Simulation summary

Compound	Space group	System	Method	Remark	Result
4H-SiC	#186	Co replacing Si (Co_Si), 4H polytype, charge 0, spin 1/2, on the hexagonal site of Si, about Cs symmetry, nucleus: C with 3 Si at 1.88 to 1.90 Å and 1 Co at 1.93 Å, 1.93 Å from the atom with the most spin	DD-PBE0 on HSE06 geometries	may be spin-contaminated	¹³C isotropic hyperfine parameter a_iso -22.1 MHz; dipolar part of the ¹³C hyperfine interaction, (A∥ − A_iso)/2 -7.66 MHz; spin density integrated over the atom's Voronoi cell -0.072 electrons
diamond (C)	-	complex of a C interstitial and a C interstitial (C_i–C_i), charge +1, spin 1/2, about C2h symmetry, nucleus: C with 4 C at 1.41 to 1.60 Å, 1.98 Å from the atom with the most spin, mean of 2 alike	r2SCAN on HSE06 geometries	in a test radical the isotropic part was over 25% off the all-electron value	¹³C isotropic hyperfine parameter a_iso 34.0 MHz; dipolar part of the ¹³C hyperfine interaction, (A∥ − A_iso)/2 2.76 MHz